DFT results

Task: estimate the r2SCAN, with the LDA for the positron result for GaNi₆O₈ (#225).
Answer: lifetime of delocalized positrons in the perfect lattice 162 ps